At the r²SCAN level, Mn substituting for Rh at the coincidence interface of RhAl(110) with O-terminated α-quartz SiO2(0001) (one solute atom per 1.25 nm², matched at 10:6 surface cells, rotated by 0°, SiO2 strained by 0.9% and -1.1%) (remark: not checked against measurements; an idealized interface, with no sites tried inside the SiO2; the partner has distorted; the conductor would break within itself first; the fracture surfaces are metastable; the bare oxygen-rich face may have a lower form) shows a free-surface segregation energy from a substitutional site in bulk RhAl (negative if bound), solute on the RhAl fracture surface of -2.90 eV.